Simulation summary

Task: estimate the transition-state theory on r2SCAN+rVV10 result for Mo(C6H6)2 adsorbed on methylated amorphous SiO2 (a model of SiOCH), with 2.8 Si-CH3 and 1.4 OH per nm² (1.45 nm² cell) (remark: not checked against measurements; a structure isn't fully relaxed; one patch of a glass that a learned potential made; the slab may have a lower form).
Answer: Arrhenius E_a for molecular desorption at 250 °C 0.63 eV, log₁₀ of the Arrhenius prefactor for desorption of the intact molecule, in s⁻¹, at 250 °C 16.6, base-10 logarithm of the rate constant for desorption of the intact molecule in s⁻¹ at 150 °C 9.1, base-10 logarithm of the rate constant for desorption of the intact molecule in s⁻¹ at 250 °C 10.6, base-10 logarithm of the rate constant for desorption of the intact molecule in s⁻¹ at 350 °C 11.5 and base-10 logarithm of the rate constant for desorption of the intact molecule in s⁻¹ at 450 °C 12.2